Task: estimate the HSE06 result for the Si_{Zr}–O_{i} pair in monoclinic ZrO2 (P2_1/c, no. 14) (charge +1, spin 1/2, about C1 symmetry, nucleus: Zr with 7 O at 2.06 to 2.25 Å, 3.01 Å from the atom with the most spin) (remark: the isotropic part lacks core polarization).
Answer: axial hyperfine parameter b of ⁹¹Zr (defined by A∥ = a + 2b) -2.10 MHz

Q: What does PBEsol on HSE06 geometries give for Al on Zr's site next to Sc on Hf's site in HfZrO4 (Pc) (polar orthorhombic phase, Hf and Zr in alternate (001) planes, charge -1, spin 1/2, about C1 symmetry, nucleus: Zr with 7 O at 2.01 to 2.41 Å, 2.41 Å from the atom with the most spin) (remark: this charge is never the stable one; the isotropic part lacks core polarization)?
A: The axial hyperfine parameter b of ⁹¹Zr (defined by A∥ = a + 2b) is 0.21 MHz.

Task: estimate the r2SCAN on HSE06 geometries result for F_{O} in zircon (ZrSiO4) (charge 0, spin 1/2, about Cs symmetry, nucleus: Zr with 8 O at 2.12 to 2.31 Å, 3.63 Å from the atom with the most spin) (remark: hardly checked against measurements for such a metal; this charge is never the stable one; the orbital term is left out, and may be large; the isotropic part lacks core polarization; in a test radical the isotropic part was over 25% off the all-electron value).
Answer: axial hyperfine parameter b of ⁹¹Zr (defined by A∥ = a + 2b) -0.62 MHz

Q: What does PBEsol on HSE06 geometries give for the Zr_{Al}–Zr_{Al} pair in w-AlN (charge -1, spin 1/2, about Cs symmetry, nucleus: Zr with 5 N at 2.10 to 2.79 Å, part of the defect, 2.79 Å from the atom with the most spin) (remark: hardly checked against measurements for such a metal; the orbital term is left out, and may be large; the isotropic part lacks core polarization)?
A: The axial hyperfine parameter b of ⁹¹Zr (defined by A∥ = a + 2b) is -14.0 MHz.